Computed values

gaseous Cr(CO)5(CNMe), name: pentacarbonyl(methyl isocyanide)chromium
functional: ωB97X-D3(BJ)
zero-point vibrational energy: 2.489 eV

gaseous SbCl3(NMe3)⁺, doublet, in loosely held pieces, cation of: trichloro(trimethylamine)antimony
functional: ωB97X-D3(BJ)
zero-point vibrational energy: 3.381 eV

gaseous CrO2(OH)(OiPr)⁻, doublet, anion of: hydroxo(isopropoxo)dioxochromium
functional: ωB97X-D3(BJ)
zero-point vibrational energy: 3.221 eV

gaseous Cr(CO)5(NCMe)⁺, doublet, cation of: (acetonitrile)pentacarbonylchromium
functional: ωB97X-D3(BJ)
zero-point vibrational energy: 2.416 eV

gaseous Zr(NMe2)3(SMe)⁺, doublet, cation of: tris(dimethylamido)(methanethiolato)zirconium
functional: ωB97X-D3(BJ)
zero-point vibrational energy: 7.763 eV

gaseous W(CO)5(NH3)⁻, doublet, in loosely held pieces, anion of: amminepentacarbonyltungsten
functional: ωB97X-D3(BJ)
zero-point vibrational energy: 2.051 eV

gaseous ScH(OiPr)2, name: hydridodiisopropoxoscandium
functional: ωB97X-D3(BJ)
zero-point vibrational energy: 5.495 eV

gaseous NbF5(SMe2), name: (dimethyl sulfide)pentafluoroniobium
functional: ωB97X-D3(BJ)
zero-point vibrational energy: 2.456 eV

gaseous Nb(O)H(OiPr)2, name: hydridodiisopropoxooxoniobium
functional: ωB97X-D3(BJ)
zero-point vibrational energy: 5.663 eV

gaseous Hf(NMe2)3(O2CH), name: tris(dimethylamido)(formato)hafnium
functional: ωB97X-D3(BJ)
zero-point vibrational energy: 7.338 eV